First-principles data

InGaZnO4 in the amorphous phase, Ga atom (with a share of the trapped electrons; neighbours O at 1.94, 1.94, 1.96 and 2.03 Å; nearest metal Ga at 2.49 Å; 2.66 Å from the defect) at an O vacancy holding one H (charge -1; as H on metal; the missing O was bonded to 2 Ga and 1 Zn; nearest metals Ga at 1.9 Å, Zn at 2.1 Å, Ga at 2.7 Å, Ga at 3.1 Å and Zn at 3.4 Å) by DFT (r2SCAN) (remark: such values missed their lab check; a learned potential made the glass; it may ionize in a larger cell; metals trap two of the electrons, and in HSE06 such forms are almost never as stable as charge +1) => C_Q (e²qQ/h) of ⁷¹Ga -16.8 MHz, quadrupolar asymmetry 0.51
amorphous indium-gallium oxide (1:1 In:Ga), Ga atom (with a share of the trapped electrons; neighbours O at 1.88, 1.90 and 1.96 Å; nearest metal Ga at 2.43 Å; 3.1 Å from the defect) at interstitial H (charge -1; as a hydroxyl; nearest metals Ga at 2.4 Å, In at 2.6 Å, Ga at 2.9 Å, Ga at 3.0 Å and Ga at 3.1 Å) by HSE06 on r2SCAN geometries (remark: such values missed their lab check; a learned potential made the glass; metals trap two of the electrons, and in HSE06 such forms are almost never as stable as charge +1; includes a lasting rearrangement of the glass) => C_Q (e²qQ/h) of ⁷¹Ga -30.9 MHz, quadrupolar asymmetry 0.26
Ga2O3 in the amorphous phase, Ga atom (bonded to 5 O; to 4 O without the defect; 3.77 Å from the defect) at an O vacancy holding one H (charge +1; as H on metal; the missing O was bonded to 3 Ga; nearest metals Ga at 1.7 Å, Ga at 1.9 Å, Ga at 2.1 Å, Ga at 3.3 Å and Ga at 3.4 Å) by DFT (r2SCAN) (remark: such values missed their lab check; a learned potential made the glass) => C_Q (e²qQ/h) of ⁷¹Ga 7.9 MHz, quadrupolar asymmetry 0.25
amorphous phase of In-Ga-Zn-O with 1:2:1 cation stoichiometry, Ga atom (bonded to 5 O; 3.67 Å from the defect) at an O vacancy holding two H (charge 0; as two H on metals; the missing O was bonded to 3 In; nearest metals In at 2.1 Å, In at 2.1 Å, In at 2.1 Å, Ga at 3.2 Å and Zn at 3.7 Å) by DFT (r2SCAN) (remark: such values missed their lab check; a learned potential made the glass) => C_Q (e²qQ/h) of ⁷¹Ga -11.2 MHz, quadrupolar asymmetry 0.73
amorphous phase of In-Ga-Zn-O with 1:3:6 cation stoichiometry, Ga atom (bonded to 4 O; 3.98 Å from the defect) at an O vacancy holding one H (charge +1; as H on metal; the missing O was bonded to 1 Ga and 3 Zn; nearest metals Zn at 1.7 Å, Zn at 1.9 Å, Zn at 2.2 Å, Ga at 2.9 Å and Zn at 2.9 Å) by DFT (r2SCAN) (remark: such values missed their lab check; a learned potential made the glass) => C_Q (e²qQ/h) of ⁷¹Ga -18.1 MHz, quadrupolar asymmetry 0.28
amorphous gallium-zinc oxide (5:1 Ga:Zn), Ga atom (bonded to 4 O; 3.71 Å from the defect) at an O vacancy holding one H (charge -1; as H on metal; the missing O was bonded to 3 Ga; nearest metals Ga at 1.3 Å, Ga at 2.0 Å, Ga at 2.4 Å, Ga at 3.0 Å and Ga at 3.5 Å) by DFT (r2SCAN) (remark: such values missed their lab check; a learned potential made the glass; metals trap two of the electrons, and in HSE06 such forms are almost never as stable as charge +1) => C_Q (e²qQ/h) of ⁷¹Ga 26.7 MHz, quadrupolar asymmetry 0.12
amorphous Ga-Zn oxide (Ga:Zn = 1:1), Ga atom (with a share of the trapped electrons; neighbours O at 1.85, 1.87 and 1.93 Å; nearest metal Ga at 2.38 Å; 4.27 Å from the defect) at interstitial H (charge -1; as a hydroxyl; nearest metals Ga at 2.2 Å, Ga at 2.4 Å, Zn at 2.4 Å, Zn at 2.6 Å and Zn at 2.7 Å) by DFT (r2SCAN) (remark: such values missed their lab check; a learned potential made the glass; metals trap two of the electrons, and in HSE06 such forms are almost never as stable as charge +1; includes a lasting rearrangement of the glass) => C_Q (e²qQ/h) of ⁷¹Ga -25.9 MHz, quadrupolar asymmetry 0.27
amorphous phase of In-Ga-Zn-O with 2:1:1 cation stoichiometry, Ga atom (bonded to 4 O; 3.13 Å from the defect) at interstitial H (charge +1; as a hydroxyl; nearest metals In at 2.6 Å, In at 2.8 Å, Ga at 2.8 Å, In at 2.9 Å and Ga at 3.1 Å) by LAK on r2SCAN geometries (remark: such values missed their lab check; a learned potential made the glass) => C_Q (e²qQ/h) of ⁷¹Ga 18.4 MHz
amorphous In-Ga-Zn oxide (In:Ga:Zn = 1:4:1), Ga atom (bonded to 4 O at 1.83 to 1.95 Å), defect-free, quenched sample 2 by LAK on r2SCAN geometries (remark: such values missed their lab check; a learned potential made the glass; the sign means little, as η is near 1) => C_Q (e²qQ/h) of ⁷¹Ga 17.5 MHz
amorphous In-Ga-Zn oxide (In:Ga:Zn = 4:2:3), Ga atom (bonded to 5 O; 3.78 Å from the defect) at an O vacancy holding one H (charge -1; as H on metal; the missing O was bonded to 2 In and 1 Ga; nearest metals In at 1.9 Å, In at 2.1 Å, Ga at 2.9 Å, In at 3.1 Å and Ga at 3.2 Å) by LAK on r2SCAN geometries (remark: such values missed their lab check; a learned potential made the glass; it may ionize in a larger cell; metals trap two of the electrons, and in HSE06 such forms are almost never as stable as charge +1; includes a lasting rearrangement of the glass; the sign means little, as η is near 1) => C_Q (e²qQ/h) of ⁷¹Ga -20.5 MHz